Compound	Symmetry	Functional	V_zz(Ni) [×10²¹ V/m²]	Asymmetry parameter η of the Ni EFG tensor	Magnitude of C_Q(Ni) [MHz]	Highest pure quadrupole resonance frequency of nickel [MHz]
MoFeNi2	I4/mmm	r2SCAN meta-GGA	-1.09	0.00	4.27	2.13